Compound; Symmetry; Case; Theory; Remark; Result; experiment
Fe2Ni3; -; (100) thin film, about 7 Å thick ({211} on the underlying cubic axes); DFT-r2SCAN; -; "electronic DOS in a window of about ±0.2 eV centered on the Fermi energy 0.950 states/eV per atom; spin polarization near the Fermi level -68.54 %; maximum spin magnetic moment on a single atom 3.122 Bohr magnetons"; -
cubic NaAgO; F-43m; (110)-oriented surface, 5.9 Å film; DFT-PBE; -; electron affinity (EA) 3.30 eV; -
monoclinic ordered Sn0.5Ge0.5Te; Cm; (010)-oriented surface, 8.5 Å film; DFT (LDA); -; "separation of the film's two opposite outermost atomic planes 6.595 angstrom; minimum nearest-neighbour distance 2.752 angstrom"; -
PdPt2Ni12; C2/m; -; MACE-MPA-0 (machine-learned potential); -; "polycrystalline shear modulus in the Voigt-Reuss-Hill approximation 89.49 GPa; VRH Young's modulus 235.2 GPa; highest Γ-point phonon frequency of the simulation cell 268.8 cm^-1; PdNi4–PtNi4 mixing energy (R-3m endmembers as reference) -2.100 meV per atom; Poisson's ratio νH in the Hill approximation 0.314; speed of sound (longitudinal, polycrystalline) 5.481 km/s"; -
wurtzite gallium arsenide; P63mc; (10-10)-oriented surface, 7.0 Å film; DFT-r2SCAN; -; E_surf 0.60 J/m2; GaAs (zinc-blende, F-43m): surface energy 0.86 J/m² ((110) face)
monoclinic MoAg; P21/m; -; DFT-PBEsol; -; electronic DOS in a window of about ±0.4 eV centered on the Fermi energy 0.562 states/eV per atom; -
AlInGa6P2As6; Cm; -; PBE+D3; -; CBM effective mass 0.03 m0; -
hexagonal ordered Mg0.5Zn0.5Se; P63mc; -; DFT-PBE; -; heat of formation -0.97 eV atom⁻¹; -
monoclinic LiBiCl4; C2/m; 2D slab, 1 layer; PBE+D3(BJ); -; electron affinity (EA) 4.53 eV; -
Ni (nickel); -; (111)-oriented surface, 8.1 Å film; LDA (VWN); -; magnetization M 0.66 Bohr magnetons per atom; -
FeSi-type OsSi; P213; (001) surface, 9.6 Å film; DFT-PBE; -; work function φ 4.89 eV; -
Cr; -; (111) film, about 11 Å thick; DFT-r2SCAN; -; work function φ 4.17 eV; -
orthorhombic FeNbO4 (iron(III) niobate); F222; -; PBEsol+U; -; maximum spin magnetic moment on a single atom 4.064 Bohr magnetons; -
Sn2S3Te; P3m1; neutral Sn-on-S antisite (site 2 of 3), 24-atom cell, from the pure elements; rev-vdW-DF2; doubtful: it includes the strain energy of another functional's geometry; defect formation energy 1.04 eV; -
MgSnO3 (magnesium metastannate); -; (0001) thin film, about 10 Å thick; HSEsol; -; calculated Eg (direct) 4.590 eV; -
hexagonal Na6SbBi; P-6m2; -; SCAN; -; "calculated largest energy gap near the Fermi level 0.339 eV; calculated gap between the highest occupied and lowest unoccupied levels 0.339 eV"; -
trigonal SnGe2C3; P3m1; -; DFT-PBEsol; -; "cell parameter a 3.347 angstrom; cell parameter along the c axis 8.221 angstrom; ρ_calc 6.247 g cm⁻³; mean distance to the closest neighbouring atom 2.004 angstrom; mean separation ⟨d⟩ between germanium and its 4 closest neighbors 2.019 angstrom"; -
rhombohedral Hf2NP; R-3m; -; PET-OMat-S (machine-learned potential); -; volume 14.7 Å³/atom; -
monoclinic La2CdSnO6; P21/c; -; MACE-MPA-0+D3(BJ) (machine-learned potential); without LO-TO splitting; highest optical phonon frequency at Γ 606 cm^-1; -
rhombohedral ordered Zr0.5Ti0.5N; R-3m; (10-10)-oriented surface, 3.6 Å film; DFT-PBE; -; electronic DOS in a window of about ±0.2 eV centered on the Fermi energy 0.713 states/eV per atom; -
tetragonal BNbO4; I41/amd; -; DFT-PBE; doubtful: it includes the strain energy of another functional's geometry; heat of formation -2.57 eV atom⁻¹; -
monoclinic HfTaSe4; P2/m; -; PBE+D3(BJ); -; heat of formation -1.04 eV atom⁻¹; -
GeSb2Te4 (GST124); -; point defect Si_Sb (site 1 of 2) in a sheet, 1 in 8; DFT-PBEsol; doubtful; work function φ 5.00 eV; -
triclinic Hf2ZrSi3O12; P1; -; revPBE; doubtful: it includes the strain energy of another functional's geometry; HfSiO4–ZrSiO4 mixing energy (P2 endmembers as reference) -0.672 meV per atom; -
trigonal Ga2NP; P3m1; -; DFT-r2SCAN; -; electronic DOS in a window of about ±0.2 eV centered on the Fermi energy 0.062 states/eV per atom; -
CsCl (cesium chloride); -; (001) thin film, about 11 Å thick, with Rb for the outermost Cs; DFT-PBE; -; ionization energy 5.90 eV; -
trigonal Sc2Ge2Te5; P-3m1; point defect Cu_i (q = 0), 36-atom cell, from the pure elements; PET-OMat-S (machine-learned potential); doubtful: it includes the strain energy of another functional's geometry; defect formation energy 0.47 eV; -
orthorhombic CaHg; Cmmm; point defect Ca_Hg (q = 0), under +1% of biaxial strain in the (110) plane, 32-atom cell; PBE+D3(BJ); -; electronic DOS in a window of about ±0.4 eV centered on the Fermi energy 0.615 states/eV per atom; -
Cd3HgSTe2Se; Cm; -; PET-OMat-S+D3(BJ) (machine-learned potential); -; "transverse elastic wave velocity in the polycrystal 1.473 km/s; Debye temperature ΘD from the average sound velocity 157.6 K"; -
monoclinic ordered Al0.5Ga0.5PO4; C2; -; TPSS; doubtful: it includes the strain energy of another functional's geometry; heat of formation -2.42 eV atom⁻¹; -
hexagonal HfSiC2; P63mc; (11-20)-oriented surface, 8.3 Å film; DFT (LDA); -; electron affinity (EA) 2.88 eV; -
monoclinic GeSSe; C2; point defect Ga_Ge, 1 in 12; PBE+D3(BJ); doubtful: the moment doesn't fit the electron count, so bands are partly filled on this k-mesh; "M_tot per cell 0.665 Bohr magnetons; maximum spin magnetic moment on a single atom 0.085 Bohr magnetons"; -